{"compound": "CsGaF₄", "space_group": "#88", "method": "r²SCAN", "formation energy from the elements [eV/atom]": -2.95}
{"compound": "CaAlSiH", "space_group": "#156", "method": "r2SCAN+rVV10", "volume per atom [Å³ per atom]": 17.3}